DFT results

| crystal | symmetry | system | method | remark | result |
|---|---|---|---|---|---|
| CsNaOsO4 (cesium sodium osmium oxide) | I-4 | +1% uniaxial strain along [001] | HSE06 hybrid DFT | - | lattice constant a 6.418 Å; lattice constant c 8.197 Å; density 4.034 g/cm³; mean distance to the nearest neighbour 2.067 Å; shortest distance from O to its first shell of neighbours 1.779 Å; longest distance from O to its first shell of neighbours 1.779 Å |
| Ag2HgBr2I2 | P1 | - | HSE06 hybrid DFT | - | energy of formation -0.54 eV per atom |
| Co5PdPt2 | R3m | - | EAM (force field) | - | shear modulus (Hill average) 61.50 GPa; Young's modulus (Hill average) 167.6 GPa; elastic constant C11 303.1 GPa; elastic constant C12 163.5 GPa; elastic constant C13 148.8 GPa; elastic constant C33 302.4 GPa |
| ScCo2Ga4 intermetallic | R-3m | - | r²SCAN+rVV10 | - | theoretical band gap 0.00 eV |
| Fe3Co2Al3 intermetallic | R3m | at 12 GPa | DFT (PBEsol) | - | lattice constant a 3.905 Å; lattice constant c 19.19 Å; density 7.204 g/cm³; mean distance to the nearest neighbour 2.369 Å; shortest distance from Al to its first shell of neighbours 2.359 Å; longest distance from Al to its first shell of neighbours 2.765 Å |
| A15 V3Pd | - | +1.12% shear strain between [001] and [110] | MEAM (force field) | - | energy relative to the unstrained cell 0.361 meV/atom; shear stress 0.719 GPa |
| TiCoGe (titanium cobalt germanide) | P-62m | at 2.5 GPa | r2SCAN meta-GGA | - | reflectance at 589 nm 56.69 %; refractive index at 589 nm 3.486; extinction coefficient at 589 nm 3.475; refractive index at 193 nm 1.865; extinction coefficient at 193 nm 2.047 |
| ZrNbMn4 intermetallic | F-43m | spins parallel | DFT (PBEsol) | - | density of states within about 0.2 eV of the Fermi level 1.270 states/eV per atom; spin polarisation near the Fermi level 14.36 %; largest spin moment on one atom 0.781 μB |
| Nb2BiS6 (niobium bismuth sulfide) | C2/m | -1% biaxial strain in the (001) plane | r2SCAN meta-GGA | - | volume 23.3 Å³ per atom |
| SrCaY4O8 | Amm2 | - | DFT (PBEsol) | - | mean electron mass 0.75 electron masses |
| LiSb3O4Cl2 | Amm2 | - | HSE06 hybrid DFT | - | energy of formation -1.35 eV per atom |
| Zr2Sn3Se10 (zirconium tin selenide) | C2/m | -0.8% uniaxial strain along [010] | rev-vdW-DF2 | - | energy relative to the unstrained cell 0.518 meV/atom; uniaxial stress, positive in tension -0.779 GPa |
| PbBPO5 | P3121 | +2.4% biaxial strain in the (10-10) plane, other dimensions held | DFT-LDA | - | theoretical band gap 4.05 eV |
| Ba2NbMoO6 (barium niobium molybdenum oxide) | Fm-3m | at 5 GPa | MS-PBEl | not the ground state | density of states within about 0.2 eV of the Fermi level 0.280 states/eV per atom; spin polarisation near the Fermi level 35.79 %; largest spin moment on one atom 1.836 μB |
| Li2ZnSnS4 (lithium zinc tin sulfide) | P-42c | - | MACE-MPA-0 (machine-learned potential) | - | energy of formation -0.91 eV per atom |
| CaTiF6 | Fm-3m | +2% biaxial strain in the (001) plane, other dimensions held | HSE06 hybrid DFT | - | theoretical smallest direct gap 6.938 eV; energy relative to the unstrained cell 5.666 meV/atom; mean in-plane stress, positive in tension 2.911 GPa |